[DFT (r2SCAN)] Tl2CdThSe4 (thallium cadmium thorium selenide) (P2/m, #10): net magnetization = 0.00 μ_B/atom
[r²SCAN+rVV10] LiHgTa2O6 (lithium mercury tantalum oxide) (R-3, #148): net magnetization = 0.00 μ_B/atom
[DFT (PBEsol)] Ba3PdN (Cmcm): net magnetization = 0.00 μ_B/atom
[DFT (r2SCAN)] Be2CuBS4 (I-42m, #121): net magnetization = 0.00 μ_B/atom
[r²SCAN+D4] LaPtAs (F-43m): net magnetization = 0.00 μ_B/atom
[DFT (r2SCAN)] LaRh2B2 (lanthanum rhodium boride) (I4/mmm, #139): net magnetization = 0.00 μ_B/atom
[DFT (r2SCAN)] Pt4Be3 intermetallic (I4/mmm, #139): net magnetization = 0.00 μ_B/atom
[r²SCAN+rVV10] KGeAs (P6_3mc, #186): net magnetization = 0.00 μ_B/atom
[DFT (r2SCAN)] WO3 (tungsten oxide) (R3c, #161): net magnetization = 0.00 μ_B/atom
[r²SCAN+rVV10] Ba3Pb5S8 (barium lead sulfide) (Pmm2, #25): net magnetization = 0.00 μ_B/atom
[DFT (r2SCAN)] Ca2Pt2In intermetallic (C2/c, #15): net magnetization = 0.00 μ_B/atom
[r²SCAN+rVV10] BaNb2WSe6 (barium niobium tungsten selenide) (P-62m, #189): net magnetization = 0.00 μ_B/atom
[DFT (r2SCAN)] ScHfTi2N4 (scandium hafnium titanium nitride) (P3m1, #156): net magnetization = 0.00 μ_B/atom
[DFT (r2SCAN)] BiOF (R-3m): net magnetization = 0.00 μ_B/atom
[DFT (PBEsol)] Pd3Al intermetallic (Cmcm, #63): net magnetization = 0.00 μ_B/atom
[r²SCAN+rVV10] CaPtN (calcium platinum nitride) (P4/mmm, #123): net magnetization = 0.00 μ_B/atom